When MnGa2F6 (C2/c) is calculated with r2SCAN+U, the hole eff. mass (c direction) is 6.5 m₀.
We ran r2SCAN+rVV10 on Cs3Er2I9 (P63/mmc, No. 194) and found that its valence-band hole effective mass within the ab plane is 1.4 m₀ and its hole eff. mass (c direction) is 4.4 m₀.